DFT results

Compound & Space group & Case & Method & Remark & Local p-channel spin population (PAW-sphere projection) [electrons] \\
\hline
monoclinic HfO$_{2}$ & P2$_{1}$/c & pair made of the O self-interstitial and a substitutional Ti impurity at the Hf site, charge +1, spin 1/2, about C1 symmetry, nucleus: O with 3 Hf at 2.06 to 2.12 Å and 1 O at 2.22 Å, 2.22 Å from the atom with the most spin & HSE06 & - & 0.139 \\
wurtzite AlN & P63mc & Ca on Al's site next to a vacancy of N, charge -1, spin 1/2, about C1 symmetry, nucleus: N with 4 Al at 1.87 to 1.93 Å, 4.84 Å from the atom with the most spin & HSE06 & - & 0.020 \\
wurtzite GaN & P6$_{3}$mc & pair made of a substitutional In impurity at the Ga site and a substitutional Fe impurity at the Ga site, charge 0, spin 5/2, about Cs symmetry, nucleus: N with 2 Ga at 1.93 Å, 1 Fe at 1.95 Å and 1 In at 2.10 Å, 1.95 Å from the atom with the most spin & HSE06 & - & 0.106 \\
rock-salt MgO & - & pair made of a substitutional N impurity at the O site and a substitutional Li impurity at the Mg site, charge -1, spin 1/2, about C4v symmetry, nucleus: N with 5 Mg at 2.10 to 2.14 Å and 1 Li at 2.23 Å, part of the defect and with the most spin & HSE06 & - & 0.514 \\
HfSiO4 & I41/amd & Al on Si's site next to P on Si's site, charge +1, spin 1/2, about Cs symmetry, nucleus: O with 1 Si at 1.63 Å and 2 Hf at 2.11 to 2.31 Å, 2.77 Å from the atom with the most spin, mean of 2 alike & HSE06 & - & 0.029 \\
α-Al$_{2}$O$_{3}$ & - & pair made of a substitutional La impurity at the Al site and a substitutional Cl impurity at the O site, charge 0, spin 1/2, about C1 symmetry, nucleus: O with 4 Al at 1.86 to 2.09 Å and 1 La at 2.81 Å, 2.81 Å from the atom with the most spin & HSE06 & this charge is never the stable one & 0.014 \\
beta-Si$_{3}$N$_{4}$ & - & substitutional Pd impurity at the Si site, charge +1, spin 1/2, about Cs symmetry, nucleus: N with 2 Si at 1.75 Å and 1 Pd at 1.83 Å, 1.83 Å from the atom with the most spin & HSE06 & - & 0.017 \\
monoclinic ZrO$_{2}$ & - & substitutional Sr impurity at the Zr site, charge -1, spin 1/2, about C1 symmetry, nucleus: O with 1 O at 2.09 Å and 4 Zr at 2.20 to 2.44 Å, 2.09 Å from the atom with the most spin & HSE06 & this charge is never the stable one & 0.354 \\
HfZrO4 & Pc & F on O's site next to Sr on Hf's site, polar orthorhombic phase, Hf and Zr in alternate (001) planes, charge 0, spin 1/2, on the O site with 2 Hf and 1 Zr at a mean 2.11 Å, about C1 symmetry, nucleus: O with 1 Hf at 2.01 Å, 1 Zr at 2.14 Å, 1 O at 2.26 Å and 1 Sr at 2.52 Å, 2.26 Å from the atom with the most spin & HSE06 & this charge is never the stable one; the defect's images may have set the spin's place & 0.391 \\
c-BN & - & substitutional Cr impurity at the B site, charge 0, spin 3/2, about C2v symmetry, nucleus: N with 3 B at 1.53 Å and 1 Cr at 1.82 Å, 1.82 Å from the atom with the most spin, mean of 2 alike & HSE06 & - & -0.029 \\
wurtzite ZnO & P63mc & Tc on Zn's site, charge +2, spin 1/2, about Cs symmetry, nucleus: O with 1 Tc at 1.84 Å and 3 Zn at 2.08 to 2.19 Å, 1.84 Å from the atom with the most spin & HSE06 & the ground state is unsure & 0.056 \\
beta-Ga2O3 & C2/m & Be on Ga's site next to Ca on Ga's site, charge -1, spin 1/2, on the Ga site with 4 O at a mean 1.84 Å and the Ga site with 6 O at a mean 2.00 Å, about C1 symmetry, nucleus: Be with 4 O at 1.63 to 1.73 Å, part of the defect, 1.73 Å from the atom with the most spin & HSE06 & - & -0.006 \\
rutile TiO$_{2}$ & - & substitutional Pt impurity at the Ti site, charge +2, spin 1, about C1 symmetry, nucleus: O with 1 Pt at 1.96 Å and 2 Ti at 1.97 to 1.99 Å, 2.52 Å from the atom with the most spin, mean of 2 alike & HSE06 & - & 0.045 \\
α-quartz GeO2 & P3121 & N on O's site next to interstitial H, charge +1, spin 1/2, about C1 symmetry, nucleus: O with 2 Ge at 1.73 to 1.75 Å, 2.77 Å from the atom with the most spin & HSE06 & - & 0.021 \\
cubic Y$_{2}$O$_{3}$ & - & pair made of a substitutional Ge impurity at the Y site and a substitutional Ca impurity at the Y site, charge +1, spin 1/2, on the Y site with 6 O at a mean 2.28 Å and the Y site with 6 O at a mean 2.28 Å, about C1 symmetry, nucleus: O with 1 Ge at 1.81 Å and 3 Y at 2.46 to 2.68 Å, 2.76 Å from the atom with the most spin & HSE06 & - & 0.046 \\
alpha-quartz SiO$_{2}$ & P3$_{2}$21 & substitutional Os impurity at the Si site, charge +2, spin 1, about C2 symmetry, nucleus: O with 1 Si at 1.72 Å and 1 Os at 1.77 Å, 1.77 Å from the atom with the most spin, mean of 2 alike & HSE06 & the ground state is unsure & 0.139 \\